Calculated properties

Formula	Space group	System	Method	Remark	Result
Ni-Ag-In compound NiAg₂In	I4/mmm, no. 139	-	HSE06	-	E_form 0.03 eV atom⁻¹
BaCaBiBr (barium calcium bismuth bromide)	R3̄m, no. 166	-	PET-OMat-S (machine-learned potential)	-	Voigt–Reuss–Hill shear modulus 11.99 GPa; Young's modulus (Voigt–Reuss–Hill average) 31.03 GPa; single-crystal elastic constant C11 41.10 GPa; single-crystal elastic constant C12 21.07 GPa; single-crystal elastic constant C13 17.46 GPa; single-crystal elastic constant C33 33.43 GPa
Cs5CuO2Te	P4/mmm	-	r²SCAN	-	lattice parameter a 5.973 Å; cell parameter along the c axis 9.538 Å; volumetric mass density 4.332 g/cm3; mean NN distance 2.705 Å; shortest Cs–neighbor distance in the first coordination shell 2.981 Å; longest Cs–neighbour distance in the first coordination sphere 3.009 Å
BaSiF₆	R3̄m, no. 166	uniaxially strained by +2% along [0001]	HSE06+BSE	-	binding energy of the first direct exciton 1.628 eV; RI at 589 nm (incl. excitons) 1.513
SnSi₃ (tin silicide)	Fmm2, no. 42	-	r²SCAN	-	computed minimum direct band gap 0.491 eV
Ga₂AlAsSeS₂	Cm, no. 8	-	GGA-PBEsol	-	volume 22.6 Å3/atom
Be₂HgZnTe₄ (beryllium mercury zinc telluride)	P3m1, no. 156	-	HSE06	-	lattice parameter a 4.208 Å; cell parameter along the c axis 14.10 Å; volumetric mass density 6.101 g/cm3; mean NN distance 2.541 Å
Hf-Zr-Ru-Zn compound HfZrRuZn	I4/mmm, no. 139	same cell size and shape as HfNbRuZn	HISS	-	mean density of states in a window of roughly ±0.2 eV centred on EF 0.178 states/eV per atom
Ga₅N₃As₂	R3m, no. 160	biaxially strained by -1% in the (101̄0) plane	GGA-PBEsol	-	computed band gap 0.00 eV
Mg₂Hg₂Se₃Te	P3m1, no. 156	+2% (0001) biaxial strain, out-of-plane dimension fixed	LDA	-	E_strain 7.495 meV/atom; mean in-plane stress (negative in compression) 2.009 GPa
ZrPt₂S₄Se₂	Cm, no. 8	-	r2SCAN+rVV10	-	E_form -0.88 eV atom⁻¹
NbSO	Pm, no. 6	-	TM	doubtful: it includes the strain energy of another functional's geometry	mixing enthalpy with respect to R3m NbO₂ and R3m NbS₂ 1.885 meV/atom
Mn2RhIn	F-43m	on the lattice of Mn2CoIn	PET-OMat-S (machine-learned potential)	-	softest optical mode frequency at q = 0 (negative if unstable) 170.2 1/cm
NiAs-type ScTe	P6₃/mmc, no. 194	-	PET-MAD-S 1.6 (machine-learned potential)	without LO-TO splitting	ω_max(Γ) 219 1/cm
Hf-Ru-Ir-Al compound HfRuIrAl	F4̄3m, no. 216	uniaxially strained by +2% along [111]	HSEsol	-	computed band gap 0.51 eV
HP1-SiS2	P21/c	-	r2SCAN+D3(BJ)	-	computed minimum direct band gap 3.618 eV
PbZn₄Se₂Te₃	R3m, no. 160	same cell size and shape as CdZn₄Se₂Te₃	HSE06	-	mean NN distance 2.543 Å; average nearest-neighbor distance at the 4-coordinate Pb site 2.911 Å
Al₂GaN₂As	P3m1, no. 156	-	PET-OMat-S (machine-learned potential)	-	single-crystal elastic constant C44 48.44 GPa; Voigt-Reuss-Hill Poisson ratio ν_VRH 0.323; empirically estimated Vickers hardness 7.040 GPa; longitudinal wave velocity of the polycrystalline aggregate 6.343 km s⁻¹; transverse elastic wave velocity in the polycrystal 3.244 km s⁻¹; elastic Debye temperature θD 447.2 K
CuHg₂BS₄	I4̄, no. 82	-	r2SCAN+SOC	doubtful: it includes the strain energy of another functional's geometry	E_form -0.34 eV atom⁻¹
Sc2O	P63mc	-	r2SCAN+D3(BJ)	-	E_form -2.13 eV atom⁻¹
TaZrCN	Pmm2, no. 25	-	r²SCAN	-	electrical resistivity at 300 K 28.2 micro-ohm cm
Re₂GaC (rhenium gallium carbide)	P6₃/mmc, no. 194	-	GGA-PBEsol	-	mean density of states in a window of roughly ±0.2 eV centred on EF 0.803 states/eV per atom
Ag₃ZrF₇ (silver zirconium fluoride)	Cm, no. 8	-	r²SCAN	-	softest optical mode frequency at q = 0 (negative if unstable) 19.39 1/cm
La-Zn-Cd compound La₃ZnCd	Cmcm, no. 63	-	WC	-	volume 28.4 Å3/atom
HfPbS3Te	P3m1	-	rVV10	-	mean density of states in a window of roughly ±0.2 eV centred on EF 0.422 states/eV per atom; Voigt–Reuss–Hill shear modulus 10.01 GPa; Young's modulus (Voigt–Reuss–Hill average) 27.21 GPa; single-crystal elastic constant C11 77.69 GPa; single-crystal elastic constant C12 36.56 GPa; single-crystal elastic constant C13 13.50 GPa
MgHfF6	Fm-3m	-	SevenNet-l3i5 (machine-learned potential)	-	volume 16.1 Å3/atom
half-Heusler HfCoBi	F4̄3m, no. 216	-	HLE16	-	hole effective mass mh* harmonically averaged over directions 0.384 m_0
ScCu2GaO4	P-3m1	+2.25% biaxial strain in the (0001) plane	TASK	-	computed minimum direct band gap 2.289 eV
Cs2OsO2F4	C2/m	-	HSE06	-	computed band gap 3.18 eV
Ti-Ni compound TiNi₂	Fd3̄m, no. 227	-	SevenNet-0 (machine-learned potential)	-	E_form -0.39 eV atom⁻¹
YScAl2O6	R-3	-	GGA-PBEsol	without LO-TO splitting	ω_max(Γ) 680 1/cm
Ga₂AlInAs₃Sb	Cm, no. 8	biaxially strained by +2% in the (100) plane	GGA-PBEsol	without LO-TO splitting	ω_max(Γ) 332 1/cm